{"compound": "adsorbed atomic H on Si-terminated NbSi2(10-12) precovered with CH3 at 7.8 × 10¹⁴ cm⁻²", "system": "simulation cell of 1.53 nm² in the surface plane", "method": "rev-vdW-DF2", "remark": "the surface itself rearranges; may include a further rebuilding of the surface", "shortest bond from adsorbate H to surface Si [Å]": 1.60, "shortest bond from adsorbate H to surface Nb [Å]": 1.97}